Calculated properties

Within optB88-vdW//r²SCAN+rVV10, the reaction WCl5 → WCl3* + Cl* + Cl* (in which further bonds part too) on bare Ru(0001) (1.01 nm² cell) (remark: r2SCAN+rVV10 missed its lab check on barriers) is found to have an activation barrier from the adsorbed state of 0.17 eV and an apparent activation energy relative to the separated reactants of -4.41 eV.

Within B3LYP-D4/C-PCM, the third intermediate in the aqueous cleavage of the Sn-O bond of Sn(CH3)(OH)2-OSn(OH)2CH3 (a cluster model of a tin-oxo resist) by HF2⁻ with NH4⁺ (3 further explicit waters, etchant at 1 mol/L, its parts already together, a path on which the metal first binds the new group; at this point: with the bond whole and a new group other than water on the metal) is found to have a Sn–O_LG distance (LG: leaving group) of 2.235 Å.